DFT results

When one impact of a neutral 50 eV Ar atom on pristine (100)-oriented Si0.5Ge0.5 surface with p(2×2)-ordered asymmetric dimers (incidence angle 0° from the normal, aiming point displaced 0.1 Å from the centre of the widest gap between the outermost atoms, closest approach of the incident line 0.51 Å to Ge 2.9 Å down and 1.52 Å to Ge 4.3 Å down from the top, substrate temperature 0 K, depths taken below the uppermost host atom, with negative values above it) is calculated with r²SCAN molecular dynamics (remark: one trajectory, not a mean), the distance from the projectile to its nearest atom (at 0.8 fs) is 3.89 Å, the distance from the projectile to its nearest atom (at 5 fs) is 3.56 Å, the distance from the projectile to its nearest atom (at 9.2 fs) is 3.04 Å, the distance from the projectile to its nearest atom (at 13.4 fs) is 2.60 Å, the distance from the projectile to its nearest atom (at 17.7 fs) is 2.25 Å and the distance from the projectile to its nearest atom (at 22.2 fs) is 1.88 Å. We ran r²SCAN on r²SCAN+rVV10 geometries on I-substituted 2H-MoTe2 (P63/mmc, 2.08% of Te replaced, N_I = 5.4×10²⁰ cm⁻³) (bulk layered material, neutral dopants in a periodic supercell, r2SCAN+rVV10 lattice constants of the pristine host) (remark: not checked against measurements) and found that its change from spin-orbit coupling in the Fermi level's depth in the band (undoped host with as many electrons in rigid bands) is -0.005 eV. We ran HSE on interstitial H near the interface of SiO2 on Si0.5Ge0.5(001) strained to Si (0.9 Å from interface 2 in a-SiO2, bonded to 1 O for q = +1 and to 1 Si for q = -1) (remark: one site in one model) and found that its net spin moment (charge state -1) is 0.00 μB, its length of the H atom's shortest bond, to Si (charge state -1) is 1.524 Å and its intrinsic atomic orbital (IAO) charge of the H atom (charge state -1) is -0.25 e. We ran ωB97M-V//ωB97X-D3(BJ) on the gas-phase oxidative addition Rh(MeCp) + CH4 → RhH(MeCp)(CH3) (remark: this method missed its lab check on transition metals' reaction enthalpies) and found that its reaction enthalpy at 298 K is -51.2 kJ/mol, its Gibbs energy of reaction at 100 °C and 1 bar is 4.4 kJ/mol, its Gibbs energy of reaction at 200 °C and 1 bar is 19.5 kJ/mol, its Gibbs energy of reaction at 300 °C and 1 bar is 34.4 kJ/mol and its Gibbs energy of reaction at 400 °C and 1 bar is 49.0 kJ/mol. We ran r²SCAN on an O atom (bonded to 1 In and 2 Ga; 2.29 Å from the defect) at interstitial H (charge -1; as H on metal; nearest metals In at 1.8 Å, Ga at 1.9 Å, Ga at 2.3 Å, In at 2.6 Å and Ga at 3.7 Å) in amorphous In-Ga-Zn-O (In:Ga:Zn = 3:2:1) (remark: such values missed their lab check; a learned potential made the glass; usually not the lowest form at this charge; includes a lasting rearrangement of the glass) and found that its quadrupole coupling C_Q of ¹⁷O is 4.12 MHz and its field-gradient asymmetry η is 0.61. We ran HSE on aluminum-site zinc complexed with aluminum-site gallium (Zn_Al–Ga_Al) in 2H-aluminum nitride (charge +1, spin 1, about Cs symmetry, nucleus: Zn with 4 N at 1.92 to 2.15 Å, part of the defect, 2.15 Å from the atom with the most spin) (remark: the isotropic part lacks core polarization) and found that its principal ⁶⁷Zn hyperfine value (smallest in size) is -65.3 MHz, its principal ⁶⁷Zn hyperfine value (middle in size) is -66.6 MHz and its principal ⁶⁷Zn hyperfine value (largest in size) is -72.4 MHz. We ran RPBE ΔSCF on r²SCAN+rVV10 geometries on a Sn atom (in C6H18N3Sn; bonded to 3 N, and to Ni of the surface) of reacted Sn(NMe2)4 (split into C6H18N3Sn (on Ni and Si) and C2H6N (on Si)) on clean NiSi(010) surface (indexed in Pnma with b as the shortest axis) (adsorption density 0.44 nm⁻²) (remark: its lab check passed, but had no case like this; the thin slab distorts; the surface is metastable, as it has a lower form; its calibration, in a metal, may not carry over; other products may be lower) and found that its core-level Sn 3d5/2 binding energy (from the Fermi level, calibrated to one measured line) is 486.01 eV. We ran GGA-PBEsol on the band of the antisymmetric Mo-C stretch of C bonded to three Mo and O (mixed with the skeletal bend at C bonded to three Mo and O; one mode per cell) at the reacting site after the step CoCp(CO)2 → Co(C5H5)(CO)* + CO* on clean Mo(110) surface (1.1 nm² surface cell) (remark: the product may have lower forms) and found that its mean length of the stretching bonds is 2.280 Å. We ran DD-RSH-CAM on hafnium-site manganese (Mn_Hf) in HZO (P21) (atomically ordered alloy) and found that its distance from the Mn atom to its nearest neighbour, O (charge +2) is 1.87 Å, its displacement of the Mn atom from the lattice site (charge +2) is 0.40 Å, its distance from the Mn atom to its nearest neighbour, O (charge +1) is 1.86 Å, its displacement of the Mn atom from the lattice site (charge +1) is 0.41 Å, its distance from the Mn atom to its nearest neighbour, O (charge 0) is 1.85 Å and its displacement of the Mn atom from the lattice site (charge 0) is 0.32 Å. We ran HSE06 on r²SCAN geometries on interstitial Cu at the In core of the perfect 60° dislocation in InP (F-43m) (Burgers vector 1/2⟨110⟩, line along ⟨110⟩, glide plane (111), core structure: glide set, with a 5/7 ring and a single period, one defect per 16.7 Å of line) (remark: not checked against measurements; includes the potential of a charged line, which depends on the cell) and found that its transition level above the bulk valence band (+1/-1, at the core) is 0.99 eV. We ran r²SCAN+rVV10 on ferroelectric orthorhombic (Pca2_1) Hf0.5Zr0.5O2(111) sandwiched between short-circuited Ir(111) electrodes (6 cation planes thick, ordered alloy, fcc Ir strained to fit the film, abrupt single-domain model, polarization counted from cubic fluorite, polarized from bottom to top, with one O vacancy just under cation plane 2 from the bottom (by its place in the cubic fluorite), on a site that is fourfold in the bulk, one per 45 Å², neutral cell) (remark: not checked against measurements) and found that its number of electrons that the defect gives the bottom electrode's own atoms (Bader) is 1.01 and its number of electrons that the defect gives the top electrode's own atoms (Bader) is -0.08. We ran r²SCAN on titanium-site cobalt (Co_Ti) in tetragonal strontium titanate (I4/mcm) (overall spin moment 1 μB when the defect charge is 0, 2 μB when it is -1, metastable arrangement when it is -1) (remark: the spin is unsure; a lower electronic state was found; depends on the cell's size; may include a distortion of the host itself; such energies were too low in their lab check) and found that its vertical emission energy if radiative (electron capture at charge 0) is 0.17 eV, its vertical photoionization energy (electron release from charge -1) is 2.05 eV, its vertical emission energy if radiative (hole capture at charge -1) is 0.25 eV and its vertical photoionization energy (hole release from charge 0) is 2.13 eV. We ran TASK on an O vacancy with extra NH, near the a-ZrO2/a-Al2O3 interface (0.1 Å into the a-Al2O3 from interface 1) (remark: one site in one model; one charge is only metastable; the same calculation in HSE06 missed its lab check) and found that its transition level above valence band of amorphous ZrO2 (+1/0) is -0.01 eV. When magnesium-site iridium (Ir_Mg) in cubic magnesium zinc selenide MgZn3Se4 (P-43m) (atomically ordered alloy) is calculated with DD-RSH-CAM, the lowest stable charge is -1 e. We ran RPBE on interstitial phosphorus (P_i) diffusion in cubic cobalt (Fm-3m) (ferromagnetic, highest-energy saddle of the 3D migration network, 6-fold Co coordination of P, Co host atoms relaxed) and found that its shortest P-Co distance is 1.97 Å, its distance of P from the nearest ideal Co site (a vacated one) is 0.89 Å and its length of P's hop is 2.51 Å. When polar orthorhombic (Pca21) Hf0.5Zr0.5O2 with Ce on 12.5% of the cation sites ((111) film at -2% biaxial strain, one quasi-random Hf14Zr14Ce4O64 cell, uniform polarization reversal with oxygen crossing the cation planes, through Pbcm) is calculated with LDA (remark: the same calculation in r2SCAN+rVV10 missed its lab check; real films switch at far lower fields), the intrinsic coercive field from the path's steepest slope (forward) is 16.2 MV/cm and the intrinsic coercive field from the path's steepest slope (backward) is 14.2 MV/cm.